Zn4SeS3 in P-43m, Sn on S's site, an ordered alloy by r²SCAN with HSE06 band edges (remark: a further charge may be stable; a charge may not be stable) => lowest stable charge state q -2 e
amorphous In-Zn mixed oxide with a molar In-to-Zn ratio of 5:1, Zn atom (bonded to 4 O; 3.59 Å from the defect) at an O vacancy holding one H (charge +1; as H on metal; the missing O was bonded to 3 In; nearest metals In at 2.0 Å, In at 2.0 Å, In at 2.2 Å, Zn at 3.3 Å and In at 3.6 Å) by LAK on r²SCAN geometries (remark: such values missed their lab check; a learned potential made the glass) => ⁶⁷Zn NMR quadrupolar coupling parameter C_Q 38.4 MHz
bare Ru(0001), band of the symmetric C-H stretch of CH3 bonded to three Ru (one mode per cell) at the reacting site after the step GaMe3 → GaMe2* + Me*, 1.0 nm² cell by rev-vdW-DF2 (remark: the product may have lower forms) => average bond length for the stretching mode 1.126 Å
α-cristobalite SiO2(101) surface with 4.9 single silanol groups per nm², band of the rock of CH3 bonded to Si (mixed with the antisymmetric Si-C stretch of CH3 bonded to Si; the 3rd highest in wavenumber of 3 such; 2 modes per cell) at the reacting site before the step O-SiMe3* + HfCl4 → O-HfCl3* + SiMe3Cl (earlier: SiMe3(NMe2) binds at O-H and loses NMe2 as HNMe2), 1.6 nm² surface cell by r²SCAN+rVV10 (remark: less sure, as it couples to atoms that were held) => relative contribution of the named vibration to the band 64 %
IrO(hfac)* dissociation to IrO* + hfac* on the (100) face of iridium, hfac: hexafluoroacetylacetonate by r²SCAN+rVV10//rev-vdW-DF2 (remark: the same calculation in rev-vdW-DF2 missed its lab check; the saddle is mainly another motion than the bond's breaking) => E_TS − E_IS, with the adsorbed reactant as initial state 0.52 eV
Ga at the coincidence interface of Cu(111) with Si-terminated 3C-SiC(111), most stable site, one solute atom per 0.72 nm², matched at 13:9 surface cells, rotated by 13.9°, SiC strained by -1.4% and -1.4% by r²SCAN (remark: an idealized interface, with no sites tried inside the SiC) => nearest Si neighbor distance of the Ga solute 2.42 Å, nearest Cu neighbor distance of the Ga solute 2.50 Å, net Bader charge of the Ga solute 0.07 e, volume of the Voronoi polyhedron around the Ga solute 12.6 Å^3
anatase TiO2 in I41/amd, Cu on Ti's site, net spin 2 μB at charge -1 and 1 μB at charge -2 by HISS (remark: a lower electronic state was found; from an extrapolated curve; such barriers missed their lab check, and real ones can be far lower) => classical activation energy for electron capture at charge -1, from the CC diagram 0.40 eV
near-interfacial indium vacancy in the Al2O3/In0.5Ga0.5As(110) system, In0.5Ga0.5As side of interface 2, 7.0 Å in, lower In0.5Ga0.5As (110) face against Al2O3, 4 As first neighbours by HSE06 (remark: one site in one model; the defect moves or rebonds away from this site) => net spin magnetic moment in charge state +1 0.00 μ_B, closest As–As distance across the vacancy at charge +1 2.48 Å
polar orthorhombic (Pca21) Hf0.75Zr0.25O2 with Ti on 6.25% of the cation sites, stress-free, one quasi-random Hf23Zr7Ti2O64 cell, single domain, axis 1 the long one and 3 along the polarization as counted from fluorite by r²SCAN+rVV10 => piezoelectric tensor component e33 at fixed internal coordinates 0.64 C/m², ion-relaxation contribution to e33 -2.29 C/m², frozen-ion elastic constant C33 448 GPa
gaseous WF5(OtBu), name: (tert-butoxo)pentafluorotungsten by binary-encounter-Bethe (BEB) theory on G0W0 levels//ωB97X-D3(BJ) (remark: not checked against measurements) => total electron impact ionisation cross-section at 15 eV 0.592 Å², total electron impact ionisation cross-section at 20 eV 4.42 Å², total electron impact ionisation cross-section at 30 eV 11.5 Å², total electron impact ionisation cross-section at 50 eV 18.4 Å², total electron impact ionisation cross-section at 70 eV 21.0 Å², total electron impact ionisation cross-section at 100 eV 21.7 Å²
decomposition of MoO2Br2* to MoOBr2* + O* over silicon-terminated tetragonal MoSi2(112) with preadsorbed iodine (5.6 atoms/nm²), supercell area of 1.24 nm² by harmonic transition-state theory on rev-vdW-DF2 (remark: this method missed its lab check on clean surfaces' barriers; the barrier may be too high, as the path starts above the reactants' lowest state; the surface itself rearranges; the layer rearranges into a higher form than its reference, and a lower one may exist; the search may have missed a lower arrangement of the layer; may be too fast, as any rise to the separated fragments isn't counted) => log10 of the reactive sticking probability at 300 °C, assuming no blocking by the layer 0.0
B1 MgO in which 2 Mg atoms are replaced by B and 2 O atoms by N, in 16 formula units, lowest arrangement found, stress-free, space group Cc by DD-PBE0 on r²SCAN+rVV10 geometries (remark: not checked against measurements; the rock-salt cell is probably only metastable) => calculated electronic band gap 6.87 eV
chlorinated (-111) facet of m-HfO2 carrying 9.2 Cl per square nanometre, ligand transfer Cl* + HCOOH → HCOO* + HCl, which hands HCOO to a top Hf atom (originally bonded to 4 O and 3 Cl), 1.31 nm² supercell by ωB97M-V//r²SCAN+rVV10 (remark: not checked against measurements; a far lower form of the product probably exists; includes the strain of a crowded layer; the product has a lower form) => ΔE_rxn (separated reactants → separated products) 0.19 eV
equilibrium [TaO(OH)4(H2O)]⁻ + C2H5NO2 ⇌ [TaO(C2H4NO2)(OH)3]⁻ + 2 H2O in aqueous solution, ligand, in any protonation state: acetohydroxamate by r²SCAN-D4/SMD//B3LYP-D4 with 12 explicit outer waters (remark: not checked against measurements, and ωB97M-V/SMD's mean absolute error on binding constants is 2.5 log units) => decadic logarithm of K_eq at 25 °C 7.0
gaseous Si(NMe2), name: (dimethylamido)silicon by binary-encounter-Bethe (BEB) theory on G0W0 levels//ωB97X-D3(BJ) (remark: not checked against measurements) => total electron impact ionisation cross-section at 8 eV 0.371 Å², total electron impact ionisation cross-section at 10 eV 0.937 Å², total electron impact ionisation cross-section at 12 eV 1.85 Å², total electron impact ionisation cross-section at 15 eV 3.25 Å², total electron impact ionisation cross-section at 20 eV 5.96 Å², total electron impact ionisation cross-section at 30 eV 9.60 Å²
aqueous conversion of [NbO(C10H13N2O8)(H2O)] (distorted pentagonal bipyramidal, singlet, ligand bound by 2 amine N and 3 carboxyl O, protonated at carboxyl O) to [Nb(C10H12N2O8)(OH)(H2O)] (square antiprismatic, singlet, ligand bound by 2 amine N and 4 carboxyl O), balanced by liquid water; ligand, in any protonation state: ethylenediaminetetraacetate by LC-ωPBE-D3(BJ)/SMD//B3LYP-D4 with no outer waters (remark: not checked against measurements) => ΔG°(25 °C) 7.1 kJ mol⁻¹